Simulation summary

PBEsol on HSE06 geometries gives Ti$_{\mathrm{Mg}}$-Li$_{\mathrm{Mg}}$ in rock-salt MgO (charge 0, spin 1/2, about Cs symmetry, nucleus: Ti with 6 O at 1.97 to 2.13 Å, part of the defect and with the most spin) (remark: not checked against measurements) a ⁴⁷Ti quadrupolar coupling constant of 30.7 MHz. r2SCAN+rVV10 gives a Si atom (bonded to 3 H and N, and to N of the surface) of intact adsorbed trisilylamine on clean (100) facet of the cubic polymorph of TaN (distorted structure) (coverage 0.65 per nm²) (remark: the thin slab distorts; the surface is metastable, as it has a lower form; at best metastable, as a reacted form is lower; a bond of the surface opens) a min. Si-H bond distance of 1.49 Å, a longest Si–H bond of 1.69 Å, a bond length d(Si-N) of 1.78 Å, a Si–N bond length to the surface of 1.76 Å and a height along the surface normal, measured from the adsorbate-free slab's topmost heavy atom of 1.3 Å. HSE06 ΔSCF on r2SCAN geometries predicts that the point defect Ir$_{\mathrm{Si}}$ in zinc-blende SiGe (space group F$\bar{4}$3m) (an ordered alloy, charge -1, atom: Ge with 3 Si at 2.37 Å and 1 Ir at 2.38 Å, 2.4 Å from the defect) (remark: such values missed their lab check; metastable, as the same atoms form a lower defect; the ground state's spin is unsure; one k-point can split like atoms by about 0.3 eV) has a Ge 2p core-level binding energy shift from the defect-free crystal of -0.96 eV. PBEsol on r2SCAN geometries predicts that Ga on Al's site in RhAl (space group Pm-3m) (remark: not checked against measurements) has a dissolution energy of Ga with elemental bulk Ga and Al as reference states of 0.76 eV. PBEsol on HSE06 geometries predicts that a technetium-on-hafnium substitution in monoclinic hafnium(IV) oxide (space group P21/c) (charge 0, spin 3/2, about C1 symmetry, nucleus: O with 1 Tc at 2.02 Å and 2 Hf at 2.10 to 2.16 Å, 2.02 Å from the atom with the most spin) has a Fermi contact hyperfine coupling a$_{iso}$ of ¹⁷O of 0.92 MHz, an anisotropic part b of the ¹⁷O hyperfine interaction (A∥ = a$_{iso}$ + 2b) of 2.82 MHz, a ¹⁷O C$_{Q}$ of -3.41 MHz and a spin density integrated over the atom's Voronoi cell of 0.110 electrons. HSE06 predicts that an O vacancy near the amorphous SiO$_{2}$/β-Ga$_{2}$O$_{3}$($\bar{2}$01) interface (0.4 Å into the amorphous SiO2 from interface 2, at a site bonded to 2 Ga + 1 Si) (remark: one site in one model) has a total spin moment in charge state +1 of 1 μB, a closest Si···Ga approach across the vacancy at charge state +1 of 3.21 Å and a peak single-atom spin from Hirshfeld population analysis, on Ga, in the +1 charge state of 0.63 μB. HSE06 predicts that an O vacancy with added H near the interface of amorphous HfO2 on amorphous SiO2 (model 2) (0.3 Å into the amorphous HfO2 from interface 1) (remark: one site in one model; this method missed its lab check) has an isotropic 29Si hyperfine splitting constant of the atom bearing the most spin density, in the 0 charge state of -422.2 MHz. HSE06 predicts that a vacancy of Al in rhombohedral LaAlO3 (space group R-3c) (net spin 1 μB at charge -2 and 0 μB at charge -3) (remark: one charge is never the lowest (negative U); such values missed their lab check) has a 0 K emission peak width (FWHM) for capture of a CBM electron by the -2 charge state of 0.59 eV. LAK ΔSCF on r2SCAN geometries gives a Zn atom (with a share of the trapped electrons; neighbours O at 2.03, 2.06 and 2.07 Å; nearest metal Ga at 2.56 Å; 1.42 Å from the defect) at an O vacancy (charge 0; the missing O was bonded to 1 Ga and 3 Zn; nearest metals Zn at 1.4 Å, Ga at 1.6 Å, Zn at 2.4 Å, Zn at 2.6 Å and Zn at 3.3 Å) in amorphous InGaZnO_x (In/Ga/Zn molar ratio 1/3/6) (remark: not checked against measurements; a learned potential made the glass; includes a lasting rearrangement of the glass) a Zn 2p chemical shift in binding energy, referenced to the average of all Zn sites in the defect-free film of 0.01 eV. r2SCAN+rVV10 gives Mo(CO)6 on an otherwise clean Cu(100) surface (non-dissociative adsorption, θ = 0.99 nm⁻²) (remark: this method missed its lab check; at best metastable, as a reacted form is lower in r2SCAN+rVV10) an adsorbate binding energy E$_{b}$ (more negative = stronger binding) of -0.92 eV. r2SCAN ΔSCF on r2SCAN+rVV10 geometries predicts that an O atom (bonded to Mo) of intact adsorbed MoO2Cl2 on clean (111) facet of bixbyite-structured In$_{2}$O$_{3}$ (coverage 0.56 per nm²) (remark: its lab check passed, but had no case like this; at best metastable, as a reacted form is lower; less sure, as electrons probably drifted into a level that the hole pulls down) has an O 1s binding energy (referenced to the vacuum level of the adsorbate-free surface, calibrated to one measured line) of 536.58 eV, an O 1s binding energy shift relative to the substrate peak of 1.64 eV and a final-state component of the O 1s CLS (referenced to the substrate line) of 0.05 eV. PBEsol predicts that the band of the symmetric Si-N stretch of NH bonded to two Si (mixed with the rock of SiH3 bonded to N; skeletal bend at SiH3 bonded to N; one mode per cell) at the reacting site after the step N-H* + SiH3(NiPr2) → N-SiH3* + HNiPr2 on β-Si$_{3}$N$_{4}$(0001) with NH$_{2}$ and NH coverages of 6.0 and 6.0 nm⁻² (1.5 nm² cell) (remark: such values missed their lab check in r2SCAN+rVV10; the product may have lower forms) has a ν̃_harm of 789 cm-1.